Computed values

Crystal & Space group & System & Theory & Remark & Mode-averaged phonon scattering rate at 1.5 THz due solely to defect-induced mass disorder [ns⁻¹] & Mode-averaged phonon scattering rate at 2 THz due solely to defect-induced mass disorder [ns⁻¹] & Mode-averaged phonon scattering rate at 3 THz due solely to defect-induced mass disorder [ns⁻¹] & Mode-averaged phonon scattering rate at 4 THz due solely to defect-induced mass disorder [ns⁻¹] & Mode-averaged phonon scattering rate at 6 THz due solely to defect-induced mass disorder [ns⁻¹] \\
\hline
β-Ga$_2$O$_3$ & C2/m & Pd-for-Ga substitution, octahedrally coordinated Ga site, q = +1, defect density 1e20 cm⁻³, without phonon-carrier scattering & PBEsol (partly with r²SCAN force constants) + T-matrix and Boltzmann transport & the same calculation in r2SCAN missed its lab check on dopants that give free carriers & 0.16 & 0.72 & 6.6 & 16 & 7.9 \\